Formula, Space group, System, Method, Remark, Result
alpha-quartz O2Si, P3_221, "carbon–tin defect pair (CSi–SnSi), ground-state configuration in each charge state", DD-r²SCAN, the supercell may bias an open shell's anisotropy; not checked against measurements, "lowest principal value of the elastic dipole (positive if it expands the crystal) (charge +1, Fermi level at the valence band top) -7.2 eV; middle principal value of the elastic dipole (positive if it expands the crystal) (charge +1, Fermi level at the valence band top) 0.6 eV; highest principal value of the elastic dipole (positive if it expands the crystal) (charge +1, Fermi level at the valence band top) 6.3 eV"
m-HfO2, -, "nitrogen–scandium defect pair (NO–ScHf), ground-state configuration in each charge state", DFT-r2SCAN, the spin is unsure; not checked against measurements, "lowest principal value of the elastic dipole (positive if it expands the crystal) (charge +2, Fermi level at the valence band top) -3.6 eV; middle principal value of the elastic dipole (positive if it expands the crystal) (charge +2, Fermi level at the valence band top) 1.5 eV; highest principal value of the elastic dipole (positive if it expands the crystal) (charge +2, Fermi level at the valence band top) 9.9 eV"
4H-CSi, -, "arsenic–magnesium defect pair (AsSi–MgSi), ground-state configuration in each charge state", DFT-r2SCAN, not checked against measurements, "lowest principal value of the elastic dipole (positive if it expands the crystal) (charge +1, Fermi level at the valence band top) 12.8 eV; middle principal value of the elastic dipole (positive if it expands the crystal) (charge +1, Fermi level at the valence band top) 13.1 eV; highest principal value of the elastic dipole (positive if it expands the crystal) (charge +1, Fermi level at the valence band top) 14.0 eV"
w-AlN, -, "magnesium–zinc defect pair (MgAl–ZnAl), ground-state configuration in each charge state", DD-r²SCAN, not checked against measurements, "lowest principal value of the elastic dipole (positive if it expands the crystal) (charge -1, Fermi level at the valence band top) 1.7 eV; middle principal value of the elastic dipole (positive if it expands the crystal) (charge -1, Fermi level at the valence band top) 18.1 eV; highest principal value of the elastic dipole (positive if it expands the crystal) (charge -1, Fermi level at the valence band top) 18.4 eV"
HfO4Zr, Pc, "scandium–hydrogen defect pair (Sc_Hf–H_i), ordered phase of the alloy, minimum-energy defect configuration at each q", DD-r²SCAN, not checked against measurements, "lowest principal value of the elastic dipole (positive if it expands the crystal) (charge -2, Fermi level at the valence band top) -2.3 eV; middle principal value of the elastic dipole (positive if it expands the crystal) (charge -2, Fermi level at the valence band top) 8.2 eV; highest principal value of the elastic dipole (positive if it expands the crystal) (charge -2, Fermi level at the valence band top) 13.2 eV"